Calculated properties

rev-vdW-DF2 run on reaction Co(acac)3(g) + 2/3 Si3H8(g) → CoSi2(s) + 3 CH3CCH(g) + 6 CO(g) + 43/6 H2(g), acac: acetylacetonate (remark: this method missed its lab check, putting depositions too far uphill) finished: electronic reaction energy = 13.15 eV, reaction free energy with each gas at 1 bar (200 °C) = 1.35 eV, reaction free energy with each gas at 1 bar (300 °C) = -0.74 eV, reaction free energy with each gas at 1 bar (400 °C) = -2.83 eV
DD-PBE0 run on Si self-diffusion along the Σ19 (331)[1-10] symmetric tilt grain boundary in diamond-cubic Si, defect charge state 0 (remark: not checked against measurements) finished: activation energy including any defect formation (along [1-10]) = 2.89 eV, activation energy including any defect formation (along [11-6]) = 3.95 eV
binary-encounter-Bethe (BEB) theory on G0W0 levels//ωB97X-D3(BJ) run on gaseous RuHCl3, name: trichlorohydridoruthenium (remark: not checked against measurements; a ground state's spin is unsure) finished: total electron-impact ionization cross section at 70 eV = 16.0 Å², total electron-impact ionization cross section at 100 eV = 15.5 Å², total electron-impact ionization cross section at 200 eV = 12.2 Å², total electron-impact ionization cross section at 500 eV = 7.12 Å², total electron-impact ionization cross section at 1000 eV = 4.30 Å²
DFT-HSE06 run on Si2N2O (Cmc21), N on O's site next to O on N's site, charge +1, spin 1/2, about C1 symmetry, nucleus: N with 3 Si at 1.70 to 1.74 Å, 2.68 Å from the atom with the most spin finished: isotropic ¹⁴N hyperfine coupling a = 8.11 MHz, axial ¹⁴N hyperfine coupling b (A∥ = a + 2b) = 3.11 MHz, quadrupole coupling eQVzz/h of ¹⁴N = -2.08 MHz, field-gradient asymmetry η = 0.11, net spin on the atom (in its Voronoi cell) = 0.053 electrons, net s spin on the atom (in its PAW sphere) = 0.003 electrons
r²SCAN molecular dynamics run on initially bare wurtzite ZnO(10-10), then modified (O replaced by 2 Cl: 1.5 per nm²), recoil ejection of Zn from the surface, kick along the outward normal to the Zn atom, which has 2 Zn-O and 2 Zn-Cl bonds to the surface and lies 2.85 Å below the highest atom, 1.34 nm² cell at 0 K, one trajectory after a recoil of 13.85 eV finished: gain in potential energy (at 67.82 fs) = 5.41 eV, gain in potential energy (at 81.35 fs) = 6.44 eV, gain in potential energy (at 93.7 fs) = 7.59 eV, gain in potential energy (at 110.21 fs) = 8.48 eV, gain in potential energy (at 128.18 fs) = 8.87 eV, gain in potential energy (at 147.98 fs) = 8.44 eV
r²SCAN+rVV10//rev-vdW-DF2 run on reaction Si2Cl6* → 2 SiCl3* on Si-terminated tetragonal MoSi2(112) precovered with 19.4 Mo per nm², surface cell area 1.24 nm² (remark: the same calculation in rev-vdW-DF2 missed its lab check on clean surfaces' barriers; the clean surface's value is doubtful; only an estimate, as no saddle converged; a reactant or product has no intact minimum; it binds differently on the clean surface) finished: energy of the transition state less that on the clean surface, both relative to the gas = -1.61 eV
DFT (LDA) run on zinc blende AlN with Zn on 16.7% of the cation sites and Ge on 16.7% of the cation sites, stress-free, one quasi-random Al32Zn8Ge8N48 cell (remark: not checked against measurements) finished: energy relative to the wurtzite phase = -3.6 meV per formula unit
G0W0@ωB97X-D3(BJ)//ωB97X-D3(BJ) run on gaseous ZnEt2(AsH3), name: (arsine)diethylzinc (remark: not checked against measurements) finished: binding energy of occupied level 14 (counted from the highest, with levels of like energy grouped) = 19.6 eV, binding energy of occupied level 15 (counted from the highest, with levels of like energy grouped) = 21.0 eV, binding energy of occupied level 16 (counted from the highest, with levels of like energy grouped) = 23.4 eV
harmonic transition-state theory on rev-vdW-DF2 run on dissociation of adsorbed Si2H6 into adsorbed SiH3SiH2 and H on Si-precovered Mo(321) (5.4 Si atoms per nm²), surface cell area 1.11 nm² (remark: this method missed its lab check on clean surfaces' barriers) finished: log10 of the reaction probability per collision from the gas (300 °C) = 0.0
DFT-r2SCAN run on a-InGaZnO (In:Ga:Zn = 4:1:1), O atom (bonded to 2 In, 1 Ga and 1 Zn; 2.92 Å from the defect) at interstitial H (charge -1; as H on metal; nearest metals Ga at 1.6 Å, In at 2.8 Å, In at 3.1 Å, In at 3.3 Å and Ga at 3.3 Å) (remark: not checked against measurements; a learned potential made the glass; usually not the lowest form at this charge; without the cell's charged background, about 0.2 eV higher per unit of positive charge; with the core hole its sign may differ) finished: initial-state O 1s binding-energy shift (relative to its element's mean in the defect-free film) = -0.09 eV, initial-state O 1s binding-energy shift (relative to the same atom without the defect) = -0.44 eV
rev-vdW-DF2 run on SiH2Cl2* dissociation to SiH2Cl* + Cl* on the (100) face of Ni-terminated δ-Ni2Si, axes chosen so that b < a < c, carrying 13.4 Si per nm², surface cell area 1.05 nm² (remark: not checked against measurements; the surface itself rearranges) finished: reaction energy (each species adsorbed separately) = -1.37 eV
r²SCAN-D4//ωB97X-D3(BJ) run on the gas-phase ligand exchange Ti(CH3)3F + Al(CH3)3 → Ti(CH3)4 + Al(CH3)2F (remark: not checked against measurements) finished: reaction enthalpy at 298 K = 33.1 kJ/mol
r²SCAN+rVV10 run on Pca2_1 Hf0.5Zr0.5O2 (010) slab in vacuum (2 cation layers), c as the polar axis, Hf and Zr alternating plane by plane, 2 O removed from each face of the 27 Å² slab cell with 2 F added for each one (remark: not checked against measurements; it may have no barrier to the lower form; only metastable) finished: energy above the lowest structure found for this film = 456 meV per cation
HSE06//r²SCAN+rVV10 run on lone Ge adatom on the H-terminated diamond(111) surface, one H per top-layer C atom (remark: the same calculation in r2SCAN+rVV10 missed its lab check on barriers) finished: hopping diffusion barrier in the easiest direction = 0.041 eV
ωB97M-V//ωB97X-D3(BJ) run on gaseous MnCp(CO)(OH2), name: aqua(carbonyl)(cyclopentadienyl)manganese (remark: not checked against measurements; spin-contaminated) finished: anion vertical detachment energy (the anion is in loosely held pieces) = 1.29 eV
r²SCAN+rVV10 run on (0001) face of SiC (4H polytype) bearing one OH per uppermost Si atom, surface O atom (bonded to Si, and to W of the adsorbate; 0.1 Å above the adsorbate-free surface's top heavy atom) beside the adsorbed product of the step O-H* + WF6 → O-WF5* + HF, adsorbed at an areal density of 1.02/nm² (remark: an idealized termination; the product may have lower forms) finished: bond length O-Si = 1.72 Å, bond length O-W (to the adsorbate) = 1.85 Å
DFT-r2SCAN run on an extra Ga atom in amorphous Ti47N33O20, relaxed from the largest voids, mean over sites (remark: this method missed its lab check; a learned potential made the glass; the glass settled further at some sites; some hops end in hardly any well; single hops understate the barrier to diffusion) finished: barrier of the easiest single hop = 1.03 eV, solution energy at the easiest hop's saddle (against bulk Ga) = 2.53 eV
PBEsol on rescaled r²SCAN geometries run on Al2Au (Fm-3m), Br interstitial migration (remark: not checked against measurements; the lowest interstitial has a host atom off its site, which may take a high barrier to reach; in the undisturbed crystal it would dissolve less, bind to vacancies much more strongly and perhaps move faster; the barrier differs much at the rougher settings that chose the path; reaching this path from the most stable site may cost more) finished: migration barrier for diffusion in three dimensions (without zero-point energy) = 0.57 eV, migration barrier for diffusion in three dimensions (with zero-point energy from r2SCAN) = 0.57 eV
DFT-r2SCAN run on ZrO2 (P21/c), cleavage on the (010) plane, baddeleyite structure, axes a < b < c, β = 99°, cut between atomic planes 0.08 Å apart, with O outermost on both sides finished: density of broken bonds = 29.5 per nm², longitudinal elastic stiffness along the plane's normal = 399 GPa
r²SCAN+rVV10//rev-vdW-DF2 run on the reaction CHC(O)CHC(O)O* → CC(O)CHC(O)O* + H* on Pt(111) (remark: the same calculation in rev-vdW-DF2 missed its lab check) finished: activation barrier from the adsorbed reactant = 0.83 eV
DFT-r2SCAN run on a-Ga-Zn-O (cation ratio Ga:Zn = 1:5), Zn atom (bonded to 4 O and 1 H; to 4 O without the defect; 1.77 Å from the defect) at an O vacancy holding two H (charge 0; as two H on metals; the missing O was bonded to 4 Zn; nearest metals Zn at 2.0 Å, Zn at 2.1 Å, Zn at 2.4 Å, Zn at 2.8 Å and Zn at 2.9 Å) (remark: such values missed their lab check; a learned potential made the glass; includes a lasting rearrangement of the glass) finished: quadrupole coupling C_Q of ⁶⁷Zn = 11.7 MHz, field-gradient asymmetry η = 0.17
PBEsol on HSE06 geometries run on hexagonal GaN, Ir_Ga defect, charge +1, spin 1/2, about Cs symmetry, nucleus: Ga with 4 N at 1.93 to 1.99 Å, 3.13 Å from the atom with the most spin, mean of 2 alike (remark: the isotropic part lacks core polarization) finished: isotropic ⁶⁹Ga hyperfine coupling a = -11.4 MHz, axial ⁶⁹Ga hyperfine coupling b (A∥ = a + 2b) = 0.88 MHz
harmonic transition-state theory on optB88-vdW//rev-vdW-DF2 run on COOH* dissociation to COH* + O* at the (100) surface of rhodium (remark: the same calculation in rev-vdW-DF2 missed its lab check on barriers) finished: log10 of the forward rate constant in s⁻¹ (200 °C) = 2.9, log10 of the forward rate constant in s⁻¹ (300 °C) = 4.8, log10 of the forward rate constant in s⁻¹ (400 °C) = 6.1, log10 of the backward rate constant in s⁻¹ (300 °C, per site at unit coverages) = 3.7
DFT-HSE06 run on m-HfO2, Si_Hf–W_Hf complex, charge 0, spin 1, about C1 symmetry, nucleus: O with 1 W at 2.05 Å and 2 Hf at 2.07 to 2.13 Å, 2.05 Å from the atom with the most spin finished: isotropic ¹⁷O hyperfine coupling a = 2.40 MHz, axial ¹⁷O hyperfine coupling b (A∥ = a + 2b) = 2.20 MHz, quadrupole coupling eQVzz/h of ¹⁷O = -2.89 MHz, field-gradient asymmetry η = 0.49, net spin on the atom (in its Voronoi cell) = 0.058 electrons, net s spin on the atom (in its PAW sphere) = -0.001 electrons
r²SCAN-D4//ωB97X-D3(BJ) run on gas-phase dissociative ionization e⁻ + MgCpPh → MgPh + Cp⁺ + 2 e⁻ (remark: not checked against measurements) finished: thermochemical threshold energy at 0 K = 11.65 eV
DFT-r2SCAN run on cubic Y2O3 (Ia-3), Al on Y's site next to Si on Y's site, charge +1, on the Y site with 6 O at 2.28 Å and the Y site with 6 O at 2.25 to 2.33 Å, atom: Al with 5 O at 1.84 to 2.07 Å, part of the defect finished: Bader charge of Al (ground state) = 2.49 e
PBEsol on r²SCAN geometries run on Ti5Si3 (P63/mcm), Cr interstitial migration (remark: not checked against measurements; too small to resolve in some methods) finished: migration barrier (along [001]) = 0.12 eV, migration barrier (in all three dimensions) = 2.17 eV
DD-PBE0 on HSE06 geometries run on wurtzite AlN, Li_Al defect, charge -1, spin 1/2, about C3v symmetry, nucleus: Al with 4 N at 1.89 to 1.91 Å, 2.83 Å from the atom with the most spin finished: quadrupole coupling eQVzz/h of ²⁷Al = 2.09 MHz, net spin on the atom (in its Voronoi cell) = -0.003 electrons
r²SCAN on HSE06 geometries run on θ-Al2O3, Ga_Al–Vac_Al complex, charge -2, spin 1/2, on the Al site with 4 O at a mean 1.77 Å and the Al site with 4 O at a mean 1.77 Å, about C1 symmetry, nucleus: O with 4 Al at 1.80 to 2.04 Å, 2.6 Å from the atom with the most spin finished: quadrupole coupling eQVzz/h of ¹⁷O = -0.88 MHz, net spin on the atom (in its Voronoi cell) = 0.037 electrons
DFT-r2SCAN run on regular Si-O bond near the a-Al2O3/a-SiO2 interface, 0.4 Å into the amorphous Al2O3 from interface 1, total charge 0, reaction: Si-O + H2O → Si-OH + H-O (remark: one path at one site in one model; not checked against measurements) finished: forward barrier = 2.64 eV, reverse barrier = 1.90 eV, reaction energy (final less initial state) = 0.74 eV
r²SCAN+rVV10 run on polar orthorhombic (Pca21) HfO2 with La on 6.25% of the cation sites and compensating vacancies on 1.56% of the O sites, with the dopants filling adjacent cation planes in turn, normal to the polar phase's c axis, stress-free, Hf30La2O63 cell finished: mean Born effective charge of La = 4.26 e, mean Born effective charge of Hf = 5.19 e, mean Born effective charge of O = -2.61 e
DFT-PBEsol run on saturated GaAs(110) with one Ga–OH bond per topmost Ga and one As–H bond per topmost As, band of the Ga-O stretch of OH bonded to Ga (3 modes per cell) at the reacting site after the step O-H* + SiMe3(NMe2) → O-SiMe3* + HNMe2, cell area 1.4 nm² (remark: not checked against measurements; the product may have lower forms; rough, from few k-points) finished: infrared intensity (per cell, summed over both in-plane directions) = 160 km/mol